{"compound": "a free-standing (001) film of 6 cation layers cut from tetragonal (P42/nmc) Hf0.5Zr0.5O2", "system": "indexed on a 3.6 × 3.6 × 5.2 Å cell, Hf and Zr in alternate planes, with 2 × (O replaced by 2 F) on each face per 26 Å² cell", "method": "HSE06 on r2SCAN+rVV10 geometries", "remark": "not checked against measurements; the film left that phase as it relaxed, and what it became depends on the search; the k-mesh can miss a band edge", "mean ionization potential (IP) of the top and bottom surfaces [eV]": 9.43, "χ (mean of both faces) [eV]": 3.51, "calculated energy band gap (counting any surface states) [eV]": 5.92}
{"compound": "a free-standing (100) film of 6 cation layers cut from antipolar orthorhombic (Pbca) HfO2", "system": "indexed on a 10.0 × 5.2 × 5.0 Å cell, with 1 × (O added as a peroxide) on each face per 26 Å² cell", "method": "one-shot HSE06 on r2SCAN+rVV10 orbitals and geometries", "remark": "not checked against measurements; the k-mesh can miss a band edge", "mean ionization potential (IP) of the top and bottom surfaces [eV]": 8.21, "χ (mean of both faces) [eV]": 2.51, "calculated energy band gap (counting any surface states) [eV]": 5.71}
{"compound": "free-standing ZrO2 slab (parent phase: monoclinic P21/c, orientation: (011), cation layers: 7)", "system": "no adsorbates", "method": "r2SCAN+rVV10", "remark": "the same calculation in HSE06 missed its lab check; the k-mesh can miss a band edge", "ionization energy (IE) from the bulk VBM to the higher of the two faces' vacuum levels [eV]": 6.68, "bulk-based ionization potential (IP) of the surface with lower E_vac [eV]": 6.29}